Simulation summary

heavily Mn-doped Si3Ge (P-4m2) with 6.25% substitution on the Ge sublattice (7.5×10²⁰ cm⁻³), ordered alloy, periodic array of neutral dopants, at the undoped r2SCAN lattice, no spin-orbit coupling / DFT-r2SCAN (remark: not checked against measurements) / energy of the electron valley a fraction 0.33 from Γ toward Z, referenced to the CBM, undoped host 0.189 eV / change on doping in the energy of the conduction valley at 0.33 of the way from Γ to Z relative to the band edge -0.040 eV
heavily Pb-doped Si3Ge (P-4m2) with 3.12% substitution on the Ge sublattice (3.8×10²⁰ cm⁻³), ordered alloy, periodic array of neutral dopants, at the undoped r2SCAN lattice, no spin-orbit coupling / DFT-r2SCAN (remark: not checked against measurements) / energy of the electron valley a fraction 0.33 from Γ toward Z, referenced to the CBM, undoped host 0.189 eV / change on doping in the energy of the conduction valley at 0.33 of the way from Γ to Z relative to the band edge 0.022 eV
Si3Ge (P-4m2) with Tl on 12.5% of the Ge sites (1.5×10²¹ cm⁻³), ordered alloy, periodic array of neutral dopants, at the undoped r2SCAN lattice, no spin-orbit coupling / DFT-r2SCAN (remark: not checked against measurements) / energy of the electron valley a fraction 0.33 from Γ toward Z, referenced to the CBM, undoped host 0.189 eV / change on doping in the energy of the conduction valley at 0.33 of the way from Γ to Z relative to the band edge 0.042 eV
Si3Ge (P-4m2) with V on 2.08% of the Si sites (7.5×10²⁰ cm⁻³), ordered alloy, periodic array of neutral dopants, site beside 2 Si and 2 Ge, at the undoped r2SCAN lattice, site symmetry mm2, no spin-orbit coupling / LAK on r2SCAN geometries (remark: not checked against measurements; another form is close in energy, and other methods may prefer it) / energy of the electron valley a fraction 0.33 from Γ toward Z, referenced to the CBM, undoped host 0.156 eV